First-principles data

BeTlBr3 [C2/m]
functional: GW (G0W0@r²SCAN)
calculated band gap: 5.60 eV

Pt3Al [Pm-3m]
functional: r2SCAN meta-GGA
bulk elastic modulus: 248 GPa

Ga2Al2NP3 (11-20) [P3m1, No. 156], 5.5 Å thin film
functional: HSE12
electron affinity χ: 3.91 eV

cubic Laves phase LaPt2
functional: r2SCAN meta-GGA
density of states within about 0.4 eV of the Fermi energy: 0.475 states/eV per atom

BaIrO5 [P-1], (001) surface, 13.2 Å film
functional: vdW-DF-cx
work function φ: 4.39 eV

MoNi2Si2 (100) [P4/mbm, No. 127], 13.4 Å thin film
functional: HISS
density of states within about 0.2 eV of the Fermi energy: 0.287 states/eV per atom

Ir4Rh5 (100) [I4/mmm, No. 139], 8.1 Å thin film
functional: DFT (PBEsol)
density of states within about 0.2 eV of the Fermi energy: 1.370 states/eV per atom

WMoIr3Co3 [P-6m2]
functional: PBEsol+DMFT
maximum long-time d-shell magnetic moment in the paramagnetic phase: 0.395 μ_B
maximum instantaneous local moment of a d shell: 1.767 μ_B

Nb5Cr4Fe (110) [P4/mmm, No. 123], 6.5 Å thin film
functional: HSE06 hybrid DFT
remark: doubtful: it includes the strain energy of another functional's geometry
E_surf: 1.94 J/m^2

TiCoNi6 [P4/mmm], Mn substituting for Ni (site 2 of 2), 1 in 24
functional: r2SCAN meta-GGA
lattice parameter a: 5.021 Å
unit-cell parameter c: 3.541 Å
mean dopant–neighbour distance over the 12 closest atoms: 2.535 Å
atomic volume change ΔΩ/Ω0: 0.909 %

SrMg4La5 [P4/mmm, No. 123]
functional: DFT (PBEsol)
density of states within about 0.4 eV of the Fermi energy: 1.155 states/eV per atom

Sr2IrCoSi2 [P-4m2, No. 115], substitutional Ru impurity at the Ir site, 1 out of 4
functional: DFT-LDA
remark: doubtful: it includes the strain energy of another functional's geometry
energy of substitution: 0.60 eV

SnSe3 (100) [P21/m, No. 11], 16.8 Å thin film
functional: DFT-LDA
remark: doubtful: it includes the strain energy of another functional's geometry
E_surf: 0.26 J/m^2

D019 Co3Pt (0001), 6.1 Å thin film
functional: EAM (force field)
E_surf: 2.31 J/m^2

CoGa2Al6 [Immm], (001) surface, 6.2 Å film
functional: r2SCAN meta-GGA
work function φ: 4.47 eV

Sr2ScSbO6, slab model of the (010) surface, ~11 Å thick
functional: HSE06 hybrid DFT
ionization potential: 7.02 eV